We ran PBEsol on zb-GaN:Ge with Ge on 12.5% of cation sites and compensating cation vacancies on 4.17% (zero external stress, random alloy modelled by one Ga₄₀Ge₆N₄₈ SQS) (remark: not checked against measurements) and found that its energy relative to the wurtzite-type (B4) structure is 16.0 meV per formula unit.
We ran r2SCAN on layered hexagonal (held flat) AlN with Zn on 8.33% of the cation sites and Si on 8.33% of the cation sites (stress-free, one quasi-random Al40Zn4Si4N48 cell) (remark: not checked against measurements) and found that its energy relative to the wurtzite-type (B4) structure is 267.4 meV per formula unit.
When Zr-substituted GaN in the rocksalt structure (cation-site occupancy: 6.25% Zr, 2.08% compensating vacancies) (zero external stress, random alloy modelled by one Ga₄₄Zr₃N₄₈ SQS) is calculated with PBEsol (remark: the same calculation in r2SCAN+rVV10 missed its lab check), the energy relative to the wurtzite-type (B4) structure is 684.6 meV per formula unit.
We ran PBEsol on layered hexagonal GaN (layers constrained to be planar) doped with 12.5% Mg on the cation sublattice and charge-compensated by 4.17% vacancies on the N sublattice (zero external stress, random alloy modelled by one Ga₄₂Mg₆N₄₆ SQS) (remark: not checked against measurements) and found that its energy relative to the wurtzite-type (B4) structure is 340.8 meV per formula unit.
When zinc blende Zn0.67Mg0.33O with Be on 16.7% of the cation sites (stress-free, one quasi-random Zn24Mg16Be8O48 cell) is calculated with r2SCAN+rVV10 (remark: not checked against measurements), the energy relative to the wurtzite-type (B4) structure is 26.5 meV per formula unit.
When Ca/Hf co-substituted GaN in the layered hexagonal phase, kept flat, with cation-site fractions of 8.33% and 8.33%, respectively (zero external stress, random alloy modelled by one Ga₄₀Ca₄Hf₄N₄₈ SQS) is calculated with PBEsol (remark: not checked against measurements), the energy relative to the wurtzite-type (B4) structure is 318.0 meV per formula unit.
When layered hexagonal (held flat) Al0.83Sc0.17N with Lu on 16.7% of the cation sites (stress-free, one quasi-random Al32Sc8Lu8N48 cell) is calculated with HSE06 on r2SCAN+rVV10 geometries (remark: not checked against measurements), the energy relative to the wurtzite-type (B4) structure is 126.5 meV per formula unit.
We ran r2SCAN+rVV10 on Ca+Si co-substituted AlN in the zinc blende structure (cation site fractions: Ca 16.7%, Si 16.7%) (zero external stress, random alloy modelled by one Al₃₂Ca₈Si₈N₄₈ SQS) (remark: not checked against measurements) and found that its energy relative to the wurtzite-type (B4) structure is 64.3 meV per formula unit.
When zinc blende Al0.75Sc0.25N with Ga on 25% of the cation sites (stress-free, one quasi-random Al24Sc12Ga12N48 cell) is calculated with PBEsol (remark: not checked against measurements), the energy relative to the wurtzite-type (B4) structure is 77.0 meV per formula unit.
When layered hexagonal (held flat) AlN with Sc on 16.7% of the cation sites, with the dopants filling adjacent basal planes in turn (stress-free, Al40Sc8N48 cell) is calculated with LDA (remark: not checked against measurements), the energy relative to the wurtzite-type (B4) structure is 101.8 meV per formula unit.
When layered hexagonal (held flat) Al0.75Sc0.25N with La on 2.08% of the cation sites (stress-free, one quasi-random Al35Sc12LaN48 cell) is calculated with LDA (remark: not checked against measurements), the energy relative to the wurtzite-type (B4) structure is 94.5 meV per formula unit.
When Zn+Si co-substituted AlN in the zinc blende structure (cation site fractions: Zn 12.5%, Si 12.5%) (zero external stress, random alloy modelled by one Al₃₆Zn₆Si₆N₄₈ SQS) is calculated with PBEsol (remark: not checked against measurements), the energy relative to the wurtzite-type (B4) structure is -13.8 meV per formula unit.
We ran HSE06 on r2SCAN+rVV10 geometries on layered hexagonal (held flat) AlN with B on 16.7% of the cation sites (stress-free, one quasi-random Al40B8N48 cell) (remark: not checked against measurements) and found that its energy relative to the wurtzite-type (B4) structure is 299.1 meV per formula unit.
When Al₀.₈₃Sc₀.₁₇N in the flat-layer P6_3/mmc-type hexagonal structure (planarity imposed), 8.33% of cation sites occupied by Gd (zero external stress, random alloy modelled by one Al₃₆Sc₈Gd₄N₄₈ SQS) is calculated with LDA (remark: not checked against measurements), the energy relative to the wurtzite-type (B4) structure is 124.5 meV per formula unit.
We ran HSE06 on r2SCAN+rVV10 geometries on rock salt-type GaN:Ca,Zr (4.17% Ca, 4.17% Zr, relative to all cations) (zero external stress, random alloy modelled by one Ga₄₄Ca₂Zr₂N₄₈ SQS) (remark: the same calculation in r2SCAN+rVV10 missed its lab check) and found that its energy relative to the wurtzite-type (B4) structure is 802.0 meV per formula unit.
We ran PBEsol on zinc blende Al0.67Sc0.33N with Be on 4.17% of the cation sites and O on 4.17% of the anion sites (stress-free, one quasi-random Al30Sc16Be2N46O2 cell) (remark: not checked against measurements) and found that its energy relative to the wurtzite-type (B4) structure is 101.8 meV per formula unit.
We ran HSE06 on r2SCAN+rVV10 geometries on B3-type Al₀.₈₃Sc₀.₁₇N with In at 12.5% cation-site occupancy (zero external stress, random alloy modelled by one Al₃₄Sc₈In₆N₄₈ SQS) (remark: not checked against measurements) and found that its energy relative to the wurtzite-type (B4) structure is 68.7 meV per formula unit.
When B3-type AlN with Cr at 50% cation-site occupancy (zero external stress, random alloy modelled by one Al₂₄Cr₂₄N₄₈ SQS) is calculated with HSE06 on r2SCAN+rVV10 geometries (remark: not checked against measurements; a structure wasn't relaxed in its final electronic state; an electronic state is unsure; a structure has almost no gap, so the k-mesh may be too coarse; sensitive to the k-mesh or electronic state), the energy relative to the wurtzite-type (B4) structure is 36.3 meV per formula unit.
We ran HSE06 on r2SCAN+rVV10 geometries on Zr-substituted Al₀.₇₅Sc₀.₂₅N in the rocksalt structure (cation-site occupancy: 12.5% Zr, 4.17% compensating vacancies) (zero external stress, random alloy modelled by one Al₂₈Sc₁₂Zr₆N₄₈ SQS) (remark: the same calculation in r2SCAN+rVV10 missed its lab check) and found that its energy relative to the wurtzite-type (B4) structure is 78.8 meV per formula unit.
We ran LDA on Al₀.₆₇Sc₀.₃₃N in the sodium chloride structure with Mg occupying 12.5% of the cation positions and 4.17% of the N positions left vacant to balance the charge (zero external stress, random alloy modelled by one Al₂₆Sc₁₆Mg₆N₄₆ SQS) (remark: the same calculation in r2SCAN+rVV10 missed its lab check) and found that its energy relative to the wurtzite-type (B4) structure is -71.5 meV per formula unit.
We ran LDA on AlN in the flat-layer P6_3/mmc-type hexagonal structure (planarity imposed), 33.3% of cation sites occupied by Dy (zero external stress, random alloy modelled by one Al₃₂Dy₁₆N₄₈ SQS) (remark: not checked against measurements) and found that its energy relative to the wurtzite-type (B4) structure is 186.1 meV per formula unit.
When rock salt Ga0.75Sc0.25N with compensating vacancies on 2.08% of the cation sites and compensating vacancies on 2.08% of the N sites (zero external stress, random alloy modelled by one Ga₃₅Sc₁₂N₄₇ SQS) is calculated with LDA (remark: the same calculation in r2SCAN+rVV10 missed its lab check), the energy relative to the wurtzite-type (B4) structure is 359.5 meV per formula unit.
When B3 (zinc blende) AlN containing 18.8 at.% substitutional Ca (cation-site basis) and 6.25% compensating V_N (N-site basis) (zero external stress, random alloy modelled by one Al₃₉Ca₉N₄₅ SQS) is calculated with LDA (remark: not checked against measurements), the energy relative to the wurtzite-type (B4) structure is 145.4 meV per formula unit.
We ran r2SCAN+rVV10 on the zinc-blende phase of AlN in which hafnium substitutes for 4.17% of the cations and carbon for 4.17% of the anions (zero external stress, random alloy modelled by one Al₄₆Hf₂C₂N₄₆ SQS) (remark: not checked against measurements) and found that its energy relative to the wurtzite-type (B4) structure is 58.4 meV per formula unit.
When layered hexagonal (held flat) GaN with Mg on 6.25% of the cation sites and compensating vacancies on 2.08% of the N sites (stress-free, one quasi-random Ga45Mg3N47 cell) is calculated with PBEsol (remark: not checked against measurements), the energy relative to the wurtzite-type (B4) structure is 400.8 meV per formula unit.
When zinc blende Al0.83Sc0.17N with Gd on 2.08% of the cation sites (stress-free, one quasi-random Al39Sc8GdN48 cell) is calculated with PBEsol (remark: not checked against measurements), the energy relative to the wurtzite-type (B4) structure is 70.9 meV per formula unit.
When rock salt Al0.67Sc0.33N with Mg on 8.33% of the cation sites and Ti on 8.33% of the cation sites (stress-free, one quasi-random Al24Sc16Ti4Mg4N48 cell) is calculated with r2SCAN+rVV10 (remark: this method missed its lab check), the energy relative to the wurtzite-type (B4) structure is 0.4 meV per formula unit.
We ran HSE06 on r2SCAN+rVV10 geometries on AlN in the flat-layer P6_3/mmc-type hexagonal structure (planarity imposed), 25% of cation sites occupied by B (zero external stress, random alloy modelled by one Al₃₆B₁₂N₄₈ SQS) (remark: not checked against measurements) and found that its energy relative to the wurtzite-type (B4) structure is 293.8 meV per formula unit.
We ran r2SCAN+rVV10 on B3-type Al₀.₆₇Sc₀.₃₃N with Ga at 50% cation-site occupancy (zero external stress, random alloy modelled by one Ga₂₄Sc₁₆Al₈N₄₈ SQS) (remark: not checked against measurements) and found that its energy relative to the wurtzite-type (B4) structure is 68.6 meV per formula unit.
We ran LDA on gallium-doped Al₀.₆₇Sc₀.₃₃N, rocksalt phase, doping level 8.33% of cation sites (zero external stress, random alloy modelled by one Al₂₈Sc₁₆Ga₄N₄₈ SQS) (remark: the same calculation in r2SCAN+rVV10 missed its lab check) and found that its energy relative to the wurtzite-type (B4) structure is 48.9 meV per formula unit.
We ran r2SCAN on h-BN-like AlN with 12.5% Si and 4.17% compensating vacancies on the cation sublattice, constrained to be planar (zero external stress, random alloy modelled by one Al₄₀Si₆N₄₈ SQS) (remark: not checked against measurements) and found that its energy relative to the wurtzite-type (B4) structure is 232.2 meV per formula unit.
We ran PBEsol on rock salt GaN with Mg on 16.7% of the cation sites and Hf on 16.7% of the cation sites (stress-free, one quasi-random Ga32Mg8Hf8N48 cell) (remark: the same calculation in r2SCAN+rVV10 missed its lab check) and found that its energy relative to the wurtzite-type (B4) structure is 370.4 meV per formula unit.